Q: What does r2SCAN+rVV10 give for the (110) surface of ZnBeTe2 in I-42d?
A: The surface energy is 0.50 J/m².

Q: What does r2SCAN+D4 give for Ho3N2 in P-3m1?
A: The density is 9.83 g/cm³, the energy above competing phases is 36 meV/atom and the states at Fermi level is 0.27 per eV per atom.

Q: What does r²SCAN give for NaTi2(AsO4)3 in R-3c?
A: The electronic permittivity by r2SCAN is 3.66.

Task: estimate the GGA-PBEsol result for the (111) surface of Mo3Ni20B6 in Fm-3m (no spin).
Answer: surface energy 2.45 J/m²

Q: What does r2SCAN+rVV10 give for TlSnNb2S4 in P-3m1?
A: The density is 6.16 g/cm³, the energy above competing phases is 70 meV/atom, the cohesive energy is 4.94 eV/atom and the states at Fermi level is 0.47 per eV per atom.

Q: What does r²SCAN give for a (131)-oriented Re2N3 surface in Cmcm?
A: The surface energy is 0.76 J/m².

Q: What does the study of adsorption in HSE06 (starting from r2SCAN's structures) give for a (010)-oriented Sc2NiAs surface in Cmcm?
A: The adsorption energy of O by HSE06 is 0.42 eV.

Q: What does r²SCAN give for MoZn4In8Sn3P15O in Pm?
A: The volume is 23.6 Å³ per atom.

Q: What does r²SCAN give for a (0001)-oriented Li53N18H surface in P3m1 (remark: may be polar)?
A: The surface energy is 0.77 J/m².

Measurements on V2O5 (Pmmn) find a cohesive energy of 5.56 eV per atom. Measurements on V2O5 (rhombic, Pmmn) find a density of 3.357 g/cm³ (291 K).
Task: estimate the r²SCAN result for V2O5 in Pnma.
Answer: density 3.37 g/cm³ and cohesive energy 5.79 eV/atom

Q: What does HSE give for NiHf11O24 in P-1?
A: The calculated band gap is 1.94 eV.

Q: What does r²SCAN give for Ti9Si2C8 in P-3m1?
A: The density is 4.59 g/cm³, the energy above competing phases is 32 meV/atom, the cohesive energy is 6.80 eV/atom and the states at Fermi level is 0.23 per eV per atom.

Q: What does r²SCAN give for PdHfTi2S6 in R-3?
A: The density is 5.00 g/cm³, the energy above competing phases is 28 meV/atom, the cohesive energy is 5.19 eV/atom and the states at Fermi level is 0.22 per eV per atom.

Task: estimate the r²SCAN result for a (100)-oriented Ba3SnS5 surface in P4/ncc.
Answer: surface energy 0.43 J/m²

Task: estimate the r2SCAN+rVV10 result for KAgZrTe2S in P2_1/m.
Answer: formation energy -1.14 eV per atom

Q: What does HSE give for Li2BaMg2GeTe2 in R-3m?
A: The calculated band gap is 0.87 eV.

Task: estimate the r²SCAN result for Li2MgNi2CuAs3 in Amm2.
Answer: calculated band gap 0.00 eV

Task: estimate the a search for surface states (r2SCAN) result for Sr2BiGaO6 in P2_1/c (remark: may differ on a face or cut of like energy; a learned potential puts a cut that couldn't be used 0.18 J/m² lower).
Answer: calculated part of the gap that surface states fill 0.76 eV, calculated reach of filled surface states into the gap 0.76 eV and calculated reach of empty surface states into the gap 0.00 eV

Q: What does HSE give for Cu2GaAlO4 in C2/c?
A: The net magnetic moment is 0.00 μB per atom.

Task: estimate the the study of a defect (r2SCAN, against HSE06's band edges, with one trapped carrier's self-interaction removed) result for Be on Al's site in Na4Ag4GaAl7O16 in P3m1.
Answer: dopant's formation energy in mid-gap 1.60 eV

Task: estimate the HSE result for GaC2H6TeBr in P1.
Answer: calculated band gap 2.71 eV

Task: estimate the r²SCAN result for YNiF5 in C2/c.
Answer: density 4.05 g/cm³, energy above competing phases 70 meV/atom and cohesive energy 5.34 eV/atom

Q: What does G0W0 with spin-orbit coupling give for HgZn4BeTe6 in C222?
A: The calculated band gap is 2.00 eV.

Task: estimate the r²SCAN result for ZnBe2S3 in P61.
Answer: volume 16.0 Å³ per atom